When an α-In2Se3-type monolayer of Ga2SSe2 (Se-Ga-S-Ga-Se from the bottom) (uniform P reversal with clamped lattice, initial state with the 4-coordinated metal below and the 6-coordinated metal above, s the all-atom path length) is calculated with r2SCAN+rVV10 (remark: not checked against measurements), the ΔE at s = 0.32 Å is 3.8 meV per 5-atom cell, the ΔE at s = 0.63 Å is 11.2 meV per 5-atom cell, the ΔE at s = 0.95 Å is 18.2 meV per 5-atom cell, the ΔE at s = 1.27 Å is 21.0 meV per 5-atom cell, the ΔE at s = 1.62 Å is 20.9 meV per 5-atom cell and the ΔE at s = 1.98 Å is 20.9 meV per 5-atom cell.